Simulation summary

At the PBEsol level, Fe2V4O13 in P-1 shows a maximum on-site magnetic moment of 3.46 Bohr magnetons, a net magnetization of 0.00 T and a lowest energy among non-FM spin configurations, referenced to FM of -49 meV per magnetic atom.

At the PBEsol level, orthorhombic Ti2Ni5Pt in Cmcm, no. 63 shows a density of 10.16 g/cc and a density of states at the Fermi level of 0.16 per eV per atom.

At the r2SCAN level, hexagonal Hf6OsGa2 in P-62m, no. 189 shows a total magnetic moment per atom of 0.0 μ_B/atom.

According to r2SCAN, LiNi3O4 in Pm-3m has a ΔHf of -1.3 eV per atom.

According to r2SCAN, PdF4 in Pna21 has a density of 4.88 g/cc and a cohesive energy per atom of 2.88 eV per atom.

According to r2SCAN, trigonal ZnMn2O3 in P3m1, no. 156 has a mean atomic volume of 13 Å^3/atom.

According to r2SCAN, rhombohedral Cr3VS6 in R3, no. 146 has a density of 3.85 g/cc, an energy relative to competing phases of 24 meV/atom and a cohesive energy per atom of 4.35 eV per atom.

At the r²SCAN+rVV10 level, hexagonal Mg2PtGe in P63/mmc, no. 194 shows a total magnetic moment per atom of 0.0 μ_B/atom.

At the PBE level, cubic Tc2FeSi in Fm-3m, no. 225 shows a maximum on-site magnetic moment of 2.33 Bohr magnetons, a net magnetization of 0.00 T, a Fermi-level spin polarization magnitude of 0.0 % and a lowest energy among non-FM spin configurations, referenced to FM of -18 meV per magnetic atom.

At the r2SCAN level, orthorhombic LiCuS in Cmcm, no. 63 shows a total magnetic moment per atom of 0.0 μ_B/atom.

At the r2SCAN level, monoclinic Li2CuO2 (dilithium cuprate) in C2/m, no. 12 shows a largest hopping integral in the frontier d bands of 0.113 eV, a variation in orbital energy among the frontier d orbitals of 0.00 eV, a W (frontier d band) of 1.07 eV and an effective lattice dimensionality set by the strong intersite hopping amplitudes of 1.

According to PBE, rhombohedral La2YbO4 in R-3m, no. 166 has a total magnetic moment per atom of 0.0 μ_B/atom.

According to PBE, cubic LaF3 (lanthanum(III) fluoride) in Pm-3m, no. 221 has a calculated VBM–CBM gap of 6.8 eV. Experiment gives LaF3 (P-3c1) a band gap of 9.7 eV.

At the r²SCAN+rVV10 level, triclinic NaNiMnO4 in P-1, no. 2 (remark: the magnetic order is undecided) shows a maximum on-site magnetic moment of 2.47 Bohr magnetons, a net magnetization of 0.30 T and a lowest energy among non-FM spin configurations, referenced to FM of -50 meV per magnetic atom.

At the r²SCAN+U level, triclinic Co3TaO6 in P1, no. 1 shows a mean atomic volume of 11 Å^3/atom.

According to r²SCAN+rVV10, orthorhombic NaEu2InSe4 in Cmmm, no. 65 has a ΔHf of -1.6 eV per atom.